Calculated properties

Crystal, System, Theory, Remark, Result
the gas-phase dissociative ionization e⁻ + ZnMe(SiCl3) → Zn(SiCl3) + CH3⁺ + 2 e⁻, -, ωB97M-V//ωB97X-D3(BJ), not checked against measurements, minimum energy thermochemically required for the reaction at 0 K 12.80 eV
polar Pca2₁ phase of Hf₀.₅Zr₀.₅O₂ with 6.25 cat.% Ti, "biaxially strained (+1%) (001) film, single Hf₁₅Zr₁₅Ti₂O₆₄ SQS, coherent polarization reversal by exchange of the polar and nonpolar spacer layers", PBEsol, not checked against measurements, "polarisation switching barrier 27.6 meV per formula unit; ΔE between final and initial polarization states, E_final − E_initial, with dopants kept on their original sites -0.2 meV per formula unit; ferroelectric polarization Ps along c, half of the total reversal 2P_s 49.1 μC cm⁻²"
gas-phase dissociative electron attachment e⁻ + BH2Me → BH2⁻ + CH3, -, B2GP-PLYP-D3(BJ)//ωB97X-D3(BJ), not checked against measurements; a ground state's spin is unsure, minimum energy thermochemically required for the reaction at 0 K 4.25 eV
"freestanding (001)-oriented ZrO₂ thin film 6 cation layers thick, cut from the ferroelectric orthorhombic Pca2_1 phase", "polar axis c, in-plane lattice relaxed, with areas as cut, with 1 × (OH⁻ added on the positive face and H⁺ added on the negative face) per 27 Å² cell", r2SCAN+rVV10, not checked against measurements, "surface formation energy (mean of both faces, relative to the crystal and free H2O at 0 K) 1.4 J m-2; E_form from bulk monoclinic P21/c and free molecular H₂O at 0 K 416.6 meV per cation; energy of the parent bulk crystal relative to the bulk monoclinic (P21/c) phase 34.8 meV per cation"